Calculations on h-DyMnO3 with PBEsol+DMFT at 600 K with no U on the anions, paramagnetic, at long wavelengths yield a long-wavelength refractive index from DMFT of 2.37.